When the Fe_{C} defect in diamond (C) (charge -1, spin 1/2, about C3v symmetry, nucleus: Fe with 4 C at 1.75 Å, part of the defect and with the most spin) is calculated with r²SCAN on HSE06 geometries (remark: transition-metal guests' couplings missed their lab check; the orbital term is left out, and may be large), the ⁵⁷Fe Fermi contact coupling is 1.32 MHz and the iron-57 axial hyperfine constant (A∥ − A_iso)/2 is 19.4 MHz.

We ran DD-PBE0 on HSE06 geometries on the Fe_{In} defect in InP (charge -1, spin 2, about D2d symmetry, nucleus: Fe with 4 P at 2.43 Å, part of the defect and with the most spin) (remark: transition-metal guests' couplings missed their lab check; the orbital term is left out, and may be large) and found that its ⁵⁷Fe Fermi contact coupling is -8.98 MHz and its iron-57 axial hyperfine constant (A∥ − A_iso)/2 is 5.01 MHz.

We ran DD-PBE0 on HSE06 geometries on As on N's site next to Fe on Ga's site in wurtzite GaN (space group P63mc) (charge +1, spin 2, about C3v symmetry, nucleus: Fe with 3 N at 1.91 Å and 1 As at 2.30 Å, part of the defect and with the most spin) (remark: transition-metal guests' couplings missed their lab check; may be spin-contaminated; the orbital term is left out, and may be large) and found that its ⁵⁷Fe Fermi contact coupling is -10.2 MHz and its iron-57 axial hyperfine constant (A∥ − A_iso)/2 is -3.04 MHz.

We ran DD-PBE0 on HSE06 geometries on Fe on Ga's site in β-Ga2O3 (space group C2/m) (charge -1, spin 2, on the Ga site with 6 O at a mean 2.00 Å, about Cs symmetry, nucleus: Fe with 6 O at 2.01 to 2.22 Å, part of the defect and with the most spin) (remark: transition-metal guests' couplings missed their lab check; the orbital term is left out, and may be large) and found that its ⁵⁷Fe Fermi contact coupling is -21.9 MHz and its iron-57 axial hyperfine constant (A∥ − A_iso)/2 is 5.71 MHz.